Simulation summary

orthorhombic ordered Hf$_{0.5}$Ti$_{0.5}$Si$_2$ in Amm2, no. 38, +1.5% (001) biaxial strain / PW91 / density of states within about 0.2 eV of the Fermi level 0.261 states/eV per atom / energy relative to the unstrained cell 6.314 meV/atom / mean in-plane stress, positive in tension 4.229 GPa